Computed values

1. amorphous InGaZnO4 (cooled at 3 K/ps), O atom (of a hydroxyl; neighbours Zn at 2.02 Å (which has 4 O), Ga at 2.16 Å (5 O), In at 2.32 Å (6 O); H at 0.991 Å; 0.99 Å from the defect) at interstitial H (charge +1; as a hydroxyl; nearest metals Zn at 2.4 Å, Zn at 2.5 Å, In at 2.6 Å, Ga at 2.9 Å and In at 3.0 Å), 1 eV broadening, energy scale calibrated to ZnO's measured peak: r2SCAN with a full core hole (remark: such values missed their lab check; a learned potential made the glass; includes a lasting rearrangement of the glass) O K-edge onset energy (σ = 0.25 Mb) 533.65 eV, center of gravity of the O K-edge absorption from 528 to 548 eV 539.17 eV, energy of the 1st of 2 peaks in the oxygen K-edge X-ray absorption spectrum 535.6 eV, position of the 2nd of 2 oxygen K-edge absorption peaks 539.2 eV
2. amorphous mixed oxide of indium, gallium and zinc in the atomic proportions 4:1:1, O atom (neighbours In at 2.16 Å (which has 6 O), In at 2.17 Å (6 O), In at 2.25 Å (5 O), In at 2.45 Å (6 O)), pristine structure from quench run 3, 1 eV line broadening, absolute energy scale set by the measured peak of ZnO: r2SCAN with a full core hole (remark: such values missed their lab check; a learned potential made the glass) O K-edge onset energy (σ = 0.25 Mb) 531.28 eV, center of gravity of the O K-edge absorption from 528 to 548 eV 538.02 eV, energy of the 1st of 3 peaks in the oxygen K-edge X-ray absorption spectrum 533.0 eV, position of the 2nd of 3 oxygen K-edge absorption peaks 538.3 eV, energy of the 3rd of 3 absorption maxima at the oxygen K edge 544.8 eV
3. In-Zn-O in the amorphous phase (In:Zn at. ratio 1:1), O atom (neighbours Zn at 1.94 Å (which has 4 O), In at 2.13 Å (6 O), In at 2.14 Å (6 O), Zn at 2.18 Å (5 O)), pristine structure from quench run 2, 1 eV line broadening, absolute energy scale set by the measured peak of ZnO: r2SCAN with half a core hole (remark: such values missed their lab check; a learned potential made the glass) O K-edge onset energy (σ = 0.25 Mb) 531.28 eV, center of gravity of the O K-edge absorption from 528 to 548 eV 538.44 eV, energy of the 1st of 2 peaks in the oxygen K-edge X-ray absorption spectrum 533.3 eV, position of the 2nd of 2 oxygen K-edge absorption peaks 538.2 eV
4. amorphous mixed oxide of indium, gallium and zinc in the atomic proportions 3:1:2, O atom (neighbours Zn at 1.94 Å (which has 3 O), Zn at 1.97 Å (4 O), Zn at 1.99 Å (4 O), Zn at 2.00 Å (4 O); 3.18 Å from the defect) at an O vacancy (charge 0; the missing O was bonded to 1 In, 1 Ga and 2 Zn; nearest metals Ga at 1.8 Å, Zn at 1.9 Å, Zn at 2.4 Å, In at 2.5 Å and In at 3.4 Å), broadening = 1 eV, energy calibrated to expt. ZnO peak: LAK with a full core hole on r2SCAN geometries (remark: such values missed their lab check; a learned potential made the glass) O K-edge onset energy (σ = 0.25 Mb) 531.78 eV, center of gravity of the O K-edge absorption from 528 to 548 eV 538.36 eV, energy of the 1st of 2 peaks in the oxygen K-edge X-ray absorption spectrum 536.7 eV, position of the 2nd of 2 oxygen K-edge absorption peaks 541.4 eV
5. amorphous In-Ga-Zn oxide (In:Ga:Zn = 3:1:1), O atom (neighbours Zn at 2.00 Å (which has 4 O), In at 2.10 Å (5 O), In at 2.16 Å (6 O), In at 2.53 Å (6 O)), defect-free, quenched sample 4, 1 eV broadening, energy scale calibrated to ZnO's measured peak: LAK with a full core hole on r2SCAN geometries (remark: such values missed their lab check; a learned potential made the glass) O K-edge onset energy (σ = 0.25 Mb) 531.44 eV, center of gravity of the O K-edge absorption from 528 to 548 eV 538.11 eV, energy of the 1st of 3 peaks in the oxygen K-edge X-ray absorption spectrum 533.6 eV, position of the 2nd of 3 oxygen K-edge absorption peaks 536.3 eV, energy of the 3rd of 3 absorption maxima at the oxygen K edge 541.2 eV
6. amorphous mixed oxide of indium, gallium and zinc in the atomic proportions 2:1:2, O atom (neighbours Ga at 1.82 Å (which has 4 O), Ga at 1.92 Å (5 O), Zn at 1.92 Å (4 O)), pristine structure from quench run 1, 1 eV line broadening, absolute energy scale set by the measured peak of ZnO: LAK with a full core hole on r2SCAN geometries (remark: such values missed their lab check; a learned potential made the glass) O K-edge onset energy (σ = 0.25 Mb) 532.54 eV, center of gravity of the O K-edge absorption from 528 to 548 eV 538.49 eV, energy of the 1st of 2 peaks in the oxygen K-edge X-ray absorption spectrum 536.0 eV, position of the 2nd of 2 oxygen K-edge absorption peaks 538.8 eV
7. amorphous mixed oxide of indium, gallium and zinc in the atomic proportions 2:1:1, O atom (neighbours Ga at 1.87 Å (which has 5 O), Ga at 1.89 Å (4 O), In at 2.12 Å (5 O)), pristine structure from quench run 2, 1 eV line broadening, absolute energy scale set by the measured peak of ZnO: LAK with a full core hole on r2SCAN geometries (remark: such values missed their lab check; a learned potential made the glass) O K-edge onset energy (σ = 0.25 Mb) 532.64 eV, center of gravity of the O K-edge absorption from 528 to 548 eV 538.47 eV, O K-edge absorption peak energy (single peak) 534.9 eV
8. amorphous In-Ga-Zn oxide (In:Ga:Zn = 4:2:3), O atom (neighbours Ga at 1.84 Å (which has 4 O), Ga at 1.86 Å (4 O), Ga at 1.94 Å (5 O)), defect-free, quenched sample 4, 1 eV broadening, energy scale calibrated to ZnO's measured peak: LAK with a full core hole on r2SCAN geometries (remark: such values missed their lab check; a learned potential made the glass) O K-edge onset energy (σ = 0.25 Mb) 532.85 eV, center of gravity of the O K-edge absorption from 528 to 548 eV 538.94 eV, energy of the 1st of 2 peaks in the oxygen K-edge X-ray absorption spectrum 535.8 eV, position of the 2nd of 2 oxygen K-edge absorption peaks 540.5 eV
9. amorphous mixed oxide of indium, gallium and zinc in the atomic proportions 1:1:2, O atom (neighbours Ga at 1.80 Å (which has 4 O), Zn at 1.92 Å (4 O), In at 2.08 Å (5 O)), pristine structure from quench run 2, 1 eV line broadening, absolute energy scale set by the measured peak of ZnO: LAK with a full core hole on r2SCAN geometries (remark: such values missed their lab check; a learned potential made the glass) O K-edge onset energy (σ = 0.25 Mb) 532.08 eV, center of gravity of the O K-edge absorption from 528 to 548 eV 538.34 eV, O K-edge absorption peak energy (single peak) 536.5 eV
10. amorphous mixed oxide of indium, gallium and zinc in the atomic proportions 1:3:2, O atom (neighbours Ga at 1.83 Å (which has 4 O), Ga at 1.89 Å (4 O), Zn at 2.01 Å (4 O)), pristine structure from quench run 4, 1 eV line broadening, absolute energy scale set by the measured peak of ZnO: r2SCAN with half a core hole (remark: such values missed their lab check; a learned potential made the glass) O K-edge onset energy (σ = 0.25 Mb) 532.72 eV, center of gravity of the O K-edge absorption from 528 to 548 eV 539.09 eV, energy of the 1st of 2 peaks in the oxygen K-edge X-ray absorption spectrum 538.6 eV, position of the 2nd of 2 oxygen K-edge absorption peaks 547.1 eV
11. amorphous mixed oxide of indium, gallium and zinc in the atomic proportions 5:1:3, O atom (neighbours Ga at 1.82 Å (which has 4 O), In at 2.08 Å (5 O), In at 2.18 Å (6 O)), pristine structure from quench run 3, 1 eV line broadening, absolute energy scale set by the measured peak of ZnO: LAK with a full core hole on r2SCAN geometries (remark: such values missed their lab check; a learned potential made the glass) O K-edge onset energy (σ = 0.25 Mb) 531.59 eV, center of gravity of the O K-edge absorption from 528 to 548 eV 538.68 eV, energy of the 1st of 4 peaks in the oxygen K-edge X-ray absorption spectrum 533.6 eV, position of the 2nd of 4 oxygen K-edge absorption peaks 537.1 eV, energy of the 3rd of 4 absorption maxima at the oxygen K edge 541.6 eV, photon energy of the 4th of 4 absorption maxima at the oxygen K edge 544.3 eV
12. amorphous In-Ga-Zn oxide (In:Ga:Zn = 1:3:6), O atom (neighbours Ga at 1.93 Å (which has 4 O), Zn at 1.96 Å (3 O), Zn at 1.97 Å (4 O), In at 2.25 Å (6 O); 2.26 Å from the defect) at an O vacancy (charge 0; the missing O was bonded to 2 In, 1 Ga and 1 Zn; nearest metals Zn at 1.8 Å, In at 1.8 Å, Ga at 2.3 Å, In at 2.6 Å and Zn at 3.3 Å), 1 eV broadening, energy scale calibrated to ZnO's measured peak: r2SCAN with a full core hole (remark: such values missed their lab check; a learned potential made the glass; it may ionize in a larger cell) O K-edge onset energy (σ = 0.25 Mb) 532.14 eV, center of gravity of the O K-edge absorption from 528 to 548 eV 538.72 eV, energy of the 1st of 4 peaks in the oxygen K-edge X-ray absorption spectrum 534.8 eV, position of the 2nd of 4 oxygen K-edge absorption peaks 538.2 eV, energy of the 3rd of 4 absorption maxima at the oxygen K edge 541.8 eV, photon energy of the 4th of 4 absorption maxima at the oxygen K edge 546.1 eV
13. amorphous mixed oxide of indium, gallium and zinc in the atomic proportions 10:1:1, O atom (neighbours In at 2.17 Å (which has 6 O), In at 2.23 Å (6 O), In at 2.23 Å (6 O), In at 2.28 Å (5 O)), pristine structure from quench run 1, 1 eV line broadening, absolute energy scale set by the measured peak of ZnO: LAK with a full core hole on r2SCAN geometries (remark: such values missed their lab check; a learned potential made the glass) O K-edge onset energy (σ = 0.25 Mb) 531.26 eV, center of gravity of the O K-edge absorption from 528 to 548 eV 537.92 eV, energy of the 1st of 2 peaks in the oxygen K-edge X-ray absorption spectrum 533.7 eV, position of the 2nd of 2 oxygen K-edge absorption peaks 538.4 eV
14. In-Ga-O in the amorphous phase (In:Ga at. ratio 1:1), O atom (neighbours Ga at 1.83 Å (which has 4 O), Ga at 1.83 Å (4 O), In at 2.27 Å (6 O)), pristine structure from quench run 3, 1 eV line broadening, absolute energy scale set by the measured peak of ZnO: LAK with a full core hole on r2SCAN geometries (remark: such values missed their lab check; a learned potential made the glass) O K-edge onset energy (σ = 0.25 Mb) 532.12 eV, center of gravity of the O K-edge absorption from 528 to 548 eV 538.63 eV, energy of the 1st of 3 peaks in the oxygen K-edge X-ray absorption spectrum 534.4 eV, position of the 2nd of 3 oxygen K-edge absorption peaks 537.2 eV, energy of the 3rd of 3 absorption maxima at the oxygen K edge 540.0 eV
15. amorphous In-Ga-Zn oxide (In:Ga:Zn = 1:1:4), O atom (neighbours Zn at 1.87 Å (which has 4 O), Zn at 1.94 Å (5 O), Zn at 2.03 Å (6 O), Ga at 2.04 Å (5 O)), defect-free, quenched sample 3, 1 eV broadening, energy scale calibrated to ZnO's measured peak: LAK with a full core hole on r2SCAN geometries (remark: such values missed their lab check; a learned potential made the glass) O K-edge onset energy (σ = 0.25 Mb) 532.14 eV, center of gravity of the O K-edge absorption from 528 to 548 eV 538.84 eV, energy of the 1st of 4 peaks in the oxygen K-edge X-ray absorption spectrum 534.7 eV, position of the 2nd of 4 oxygen K-edge absorption peaks 537.2 eV, energy of the 3rd of 4 absorption maxima at the oxygen K edge 540.8 eV, photon energy of the 4th of 4 absorption maxima at the oxygen K edge 543.7 eV
16. In-Zn-O in the amorphous phase (In:Zn at. ratio 1:3), O atom (neighbours Zn at 1.97 Å (which has 4 O), Zn at 2.00 Å (4 O), Zn at 2.05 Å (4 O), Zn at 2.16 Å (4 O); 1.97 Å from the defect) at an O vacancy (charge +2; the missing O was bonded to 2 In and 2 Zn; nearest metals Zn at 1.8 Å, Zn at 2.4 Å, In at 2.6 Å, Zn at 2.6 Å and In at 2.7 Å), broadening = 1 eV, energy calibrated to expt. ZnO peak: r2SCAN with a full core hole (remark: such values missed their lab check; a learned potential made the glass) O K-edge onset energy (σ = 0.25 Mb) 531.43 eV, center of gravity of the O K-edge absorption from 528 to 548 eV 538.48 eV, energy of the 1st of 4 peaks in the oxygen K-edge X-ray absorption spectrum 533.7 eV, position of the 2nd of 4 oxygen K-edge absorption peaks 536.4 eV, energy of the 3rd of 4 absorption maxima at the oxygen K edge 542.3 eV, photon energy of the 4th of 4 absorption maxima at the oxygen K edge 546.0 eV